With HSE06, we obtain for the (001) surface plane of Cs1 Ga1 Hg2 Te4 (space group I222, No. 23) (18.9 Å thick film) a surface formation energy of 0.08 J/m^2.
Calculations on the (110) surface plane of B1 Cd1 Li1 O3 (space group P-1, No. 2) (13.1 Å thick film) with SevenNet-0 (machine-learned potential) yield a surface formation energy of 0.76 J/m^2.
Calculations on the (11-20) surface plane of Al2 Cu1 Ni2 (space group R3m, No. 160) (5.3 Å thick film) with PBEsol yield a surface formation energy of 1.78 J/m^2.
Calculations on the (100) surface plane of Al1 As2 B1 (space group P-4m2, No. 115) (5.5 Å thick film) with LDA (remark: doubtful: it includes the strain energy of another functional's geometry) yield a surface formation energy of 1.13 J/m^2.
With HSE06, we obtain for the (100) surface plane of As2 B1 Ga2 Sb1 (space group Imm2, No. 44) (3.9 Å thick film) a surface formation energy of 0.56 J/m^2.
With LDA, we obtain for the (100) surface plane of Au1 Pd8 Sn2 (space group C2/m, No. 12) (13.3 Å thick film) (remark: doubtful: it includes the strain energy of another functional's geometry) a surface formation energy of 1.73 J/m^2.
With r2SCAN+D3(BJ)-ATM, we obtain for the (100) surface plane of Hf1 Ru1 Si1 (space group Pnma, No. 62) (9.5 Å thick film) a surface formation energy of 3.05 J/m^2.
With SevenNet-0 (machine-learned potential), we obtain for the (11-20) surface plane of Ba2 Cu1 P2 Pd1 (space group P-6m2, No. 187) (4.2 Å thick film) a surface formation energy of 0.52 J/m^2.
Calculations on the (110) surface of CaSc4Pd5 (space group P4/mmm) (4.7 Å film) with r2SCAN yield a surface formation energy of 1.14 J/m^2.
Calculations on the (010) surface of IrGaAl4 (space group I41/amd) (4.2 Å film) with PET-OMAD-S (machine-learned potential) yield a surface formation energy of 1.31 J/m^2.
Calculations on the (110) surface plane of Ge3 Pd2 Sc2 (space group Cmcm, No. 63) (7.8 Å thick film) with HSE06 (remark: doubtful: it includes the strain energy of another functional's geometry) yield a surface formation energy of 1.40 J/m^2.
With r2SCAN+rVV10, we obtain for the (100) surface plane of Co3 Mn4 Ni1 (space group I4/mmm, No. 139) (8.0 Å thick film) (remark: doubtful: it includes the strain energy of another functional's geometry) a surface formation energy of 2.66 J/m^2.